{"compound": "the gas-phase dissociation TiEt → Ti + C2H5", "method": "r2SCAN-D4//ωB97X-D3(BJ)", "remark": "not checked against measurements; a ground state's spin is unsure", "D_0 [eV]": 2.51}
{"compound": "gas-phase dissociation V(OMe)4 → V(OMe)3 + OCH3", "method": "PBE0-D3(BJ)//ωB97X-D3(BJ)", "remark": "not checked against measurements", "D_0 [eV]": 3.36}
{"compound": "reaction PtO(OH)(g) → Pt(OH)(g) + O(g)", "method": "PBE0-D3(BJ)//ωB97X-D3(BJ)", "remark": "not checked against measurements", "D_0 [eV]": 4.31}
{"compound": "reaction Al(NH2)2(g) → Al(NH2)(g) + NH2(g)", "method": "r2SCAN-D4//ωB97X-D3(BJ)", "remark": "not checked against measurements", "D_0 [eV]": 2.78}
{"compound": "gas-phase dissociation Hf(MeCp)2Me(OMe) → Hf(MeCp)Me(OMe) + MeCp", "method": "r2SCAN-D4//ωB97X-D3(BJ)", "remark": "not checked against measurements", "D_0 [eV]": 3.83}
{"compound": "gas-phase dissociation Sn(OMe) → Sn + OCH3", "method": "CCSD(T)//ωB97X-D3(BJ)", "remark": "not checked against measurements; an atom's spin-orbit lowering may be too small", "D_0 [eV]": 3.18}
{"compound": "gas-phase dissociation Y(iPr-fmd)2 → Y(iPr-fmd) + iPr-fmd", "system": "iPr-fmd: N,N'-diisopropylformamidinato", "method": "ωB97M-V//ωB97X-D3(BJ)", "remark": "not checked against measurements", "D_0 [eV]": 4.63}
{"compound": "reaction CHF2CHF(g) → C2HF3(g) + H(g)", "system": "parent molecule: 1,2,2-trifluoroethyl radical", "method": "r2SCAN-D4//ωB97X-D3(BJ)", "remark": "not checked against measurements", "D_0 [eV]": 1.96}
{"compound": "reaction AlOI(g) → AlI(g) + O(g)", "method": "r2SCAN-D4//ωB97X-D3(BJ)", "remark": "not checked against measurements", "D_0 [eV]": 4.66}
{"compound": "reaction RuBr2(CO)4(g) → RuBr2(CO)3(g) + CO(g)", "method": "ωB97M-V//ωB97X-D3(BJ)", "remark": "not checked against measurements", "D_0 [eV]": 1.27}
{"compound": "reaction ZrClBr3(g) → ZrBr3(g) + Cl(g)", "method": "ωB97M-V//ωB97X-D3(BJ)", "remark": "not checked against measurements", "D_0 [eV]": 4.83}
{"compound": "the gas-phase dissociation MoOCl2 → MoCl2 + O", "method": "B2GP-PLYP-D3(BJ)//ωB97X-D3(BJ)", "remark": "not checked against measurements", "D_0 [eV]": 6.89}